Simulation summary

When the band of the Ge-Si stretch of SiH2 bonded to Cl and Ge (mixed with the motion of the slab's own bonds; one mode per cell) at the reacting site before the step SiH2Cl* → SiH* + HCl(g) (at two bonded surface atoms (Ge-SiH2Cl and Ge-H)) on otherwise hydrogen-terminated Si(110) surface (1.3 nm² cell) is calculated with PBEsol (remark: less sure, as it couples to atoms that were held), the harmonic frequency is 329 cm-1.

When the band of the umbrella of SiH3 bonded to O (mixed with the Si-O stretch of O bonded to Hf and Si; antisymmetric Hf-O stretch of O bonded to Hf and Si; the higher in wavenumber of 2 such; one mode per cell) at the reacting site after the step Hf-O-H* + SiH3(NiPr2) → Hf-O-SiH3* + HNiPr2 (earlier: HfCl4 binds at O-H and loses Cl as HCl, then H2O replaces the grafted group's Cl with OH, releasing HCl (three times)) on hydroxylated α-cristobalite SiO₂(101) (single silanols, 4.9 OH/nm²) (1.6 nm² cell) is calculated with PBEsol (remark: such values missed their lab check in r2SCAN+rVV10; the product may have lower forms), the harmonic frequency is 1002 cm-1.

When the band of the antisymmetric C-H stretch of CH3 bonded to Si (6 modes per cell) at the reacting site after the step O-H* + SiMe3(NMe2) → O-SiMe3* + HNMe2 on Al₂O₃ (amorphous, surface OH: 7.2 nm⁻²) (1.1 nm² cell) is calculated with r2SCAN+rVV10 (remark: such values missed their lab check in r2SCAN+rVV10; one small patch, and a learned potential made the glass; the product may have lower forms), the harmonic band position averaged over modes with intensities as weights is 3089 cm-1, the anharmonic frequency (Morse estimate) is 2961 cm-1 and the harmonic wavenumber after deuteration (H → D) is 2284 cm-1.

When gaseous CrOCl2 (name: dichlorooxochromium) is calculated with ωB97X-D3(BJ), the harmonic vibrational wavenumber (mode 1 of 6, in increasing order) is 118 cm-1, the harmonic vibrational wavenumber (mode 2 of 6, in increasing order) is 138 cm-1, the harmonic vibrational wavenumber (mode 3 of 6, in increasing order) is 220 cm-1, the harmonic vibrational wavenumber (mode 4 of 6, in increasing order) is 415 cm-1, the harmonic vibrational wavenumber (mode 5 of 6, in increasing order) is 512 cm-1 and the harmonic vibrational wavenumber (mode 6 of 6, in increasing order) is 1150 cm-1.